DFT results

Ba2LaNbO6 in C2/m, S substituting for O (5-fold site), 1 in 24
functional: DFT-PBEsol
substitution energy: 2.95 eV

Ag2Zn2TeO6 in C2/m
functional: DFT-PBEsol
bulk modulus: 81 GPa

RbCuC2 in P4/mmm, no. 123, (110) slab, film thickness 9.5 Å
functional: DFT-PBEsol
surface energy: 0.15 J/m²

Pt3In2 in P63/mmc, Cu substituting for Pt, 1 in 24
functional: optB88-vdW
remark: doubtful: it includes the strain energy of another functional's geometry
substitution energy: 0.63 eV